When PtSeSO8 [Cm] is calculated with r²SCAN+rVV10, the theoretical minimum direct energy gap is 2.313 eV.